* C₇H₄BClF₃KO [#14]: r2SCAN+rVV10 n(F 2p) per atom summed over filled states 5.5, occupied F 2p band centre relative to the VBM -5.40 eV
* B2 YbIn: DFT (r2SCAN) n(In 5p) per atom summed over filled states 2.0, DOS-weighted average of E − EF over occupied In 5p states -1.91 eV
* EuPd₂ [#227]: DFT (r2SCAN) n(Eu 5d) per atom summed over filled states 1.6, DOS-weighted average of E − EF over occupied Eu 5d states -2.75 eV, n(Eu 4f) per atom summed over filled states 6.8, DOS-weighted average of E − EF over occupied Eu 4f states -0.32 eV, n(Pd 4d) per atom summed over filled states 9.3, DOS-weighted average of E − EF over occupied Pd 4d states -2.84 eV
* Rb₆MnSe₄ [#186]: r2SCAN+rVV10 n(Rb 4p) per atom summed over filled states 6.0, occupied Rb 4p band centre relative to the VBM -11.19 eV, n(Mn 3d) per atom summed over filled states 5.4, occupied Mn 3d band centre relative to the VBM -2.27 eV, n(Se 4p) per atom summed over filled states 5.3, occupied Se 4p band centre relative to the VBM -1.20 eV
* NbCo2Ir [P4/mmm]: DFT (r2SCAN) n(Nb 4d) per atom summed over filled states 4.3, DOS-weighted average of E − EF over occupied Nb 4d states -3.42 eV, n(Co 3d) per atom summed over filled states 7.8, DOS-weighted average of E − EF over occupied Co 3d states -1.97 eV, n(Ir 5d) per atom summed over filled states 7.9, DOS-weighted average of E − EF over occupied Ir 5d states -3.55 eV
* Ba₂MgS₃ [#62]: r2SCAN+rVV10 n(Ba 5p) per atom summed over filled states 6.0, occupied Ba 5p band centre relative to the VBM -11.69 eV, n(S 3p) per atom summed over filled states 5.5, occupied S 3p band centre relative to the VBM -1.22 eV
* Sc5MgZr2 [P-1]: DFT (r2SCAN) n(Sc 3d) per atom summed over filled states 1.9, DOS-weighted average of E − EF over occupied Sc 3d states -0.87 eV, n(Zr 4d) per atom summed over filled states 3.4, DOS-weighted average of E − EF over occupied Zr 4d states -1.00 eV
* C₇H₁₄N₄O₃ [#2]: r2SCAN+rVV10 n(N 2p) per atom summed over filled states 4.0, occupied N 2p band centre relative to the VBM -4.64 eV
* ScHfIn₂ [#65]: DFT (r2SCAN) n(Sc 3d) per atom summed over filled states 1.9, DOS-weighted average of E − EF over occupied Sc 3d states -1.54 eV, n(Hf 5d) per atom summed over filled states 3.1, DOS-weighted average of E − EF over occupied Hf 5d states -1.82 eV, n(In 5s) per atom summed over filled states 1.1, DOS-weighted average of E − EF over occupied In 5s states -6.21 eV
* RbNbV₂O₈ [#62]: DFT (r2SCAN) n(Rb 4p) per atom summed over filled states 6.0, occupied Rb 4p band centre relative to the VBM -8.08 eV, n(Nb 4d) per atom summed over filled states 2.4, occupied Nb 4d band centre relative to the VBM -3.62 eV, n(V 3d) per atom summed over filled states 2.9, occupied V 3d band centre relative to the VBM -2.81 eV
* RuIrGaSi [#216]: DFT (r2SCAN) n(Ru 4d) per atom summed over filled states 7.6, DOS-weighted average of E − EF over occupied Ru 4d states -3.45 eV, n(Ir 5d) per atom summed over filled states 8.1, DOS-weighted average of E − EF over occupied Ir 5d states -4.36 eV, n(Ga 4s) per atom summed over filled states 1.0, DOS-weighted average of E − EF over occupied Ga 4s states -8.94 eV
* La₂IrZn₂ [#12]: DFT (r2SCAN) n(Zn 3d) per atom summed over filled states 9.9, DOS-weighted average of E − EF over occupied Zn 3d states -7.35 eV
* Hf4GaGe7 [I-4m2]: DFT (r2SCAN) n(Hf 5d) per atom summed over filled states 3.3, DOS-weighted average of E − EF over occupied Hf 5d states -2.99 eV, n(Ga 4s) per atom summed over filled states 1.1, DOS-weighted average of E − EF over occupied Ga 4s states -6.69 eV, n(Ga 4p) per atom summed over filled states 2.1, DOS-weighted average of E − EF over occupied Ga 4p states -4.06 eV
* Fe₂CrI₈ [#8]: r2SCAN+U+rVV10 n(Fe 3d) per atom summed over filled states 6.2, occupied Fe 3d band centre relative to the VBM -4.85 eV, n(Cr 3d) per atom summed over filled states 4.7, occupied Cr 3d band centre relative to the VBM -2.59 eV, n(I 5p) per atom summed over filled states 5.3, occupied I 5p band centre relative to the VBM -1.98 eV
* Ag₆ThF₁₂ [#148]: DFT (r2SCAN) n(F 2p) per atom summed over filled states 5.6, DOS-weighted average of E − EF over occupied F 2p states -4.19 eV
* FeZr4Se8 [C2/m]: DFT (r2SCAN) n(Fe 3d) per atom summed over filled states 6.6, DOS-weighted average of E − EF over occupied Fe 3d states -2.97 eV, n(Zr 4d) per atom summed over filled states 2.8, n(Se 4p) per atom summed over filled states 4.6, DOS-weighted average of E − EF over occupied Se 4p states -3.70 eV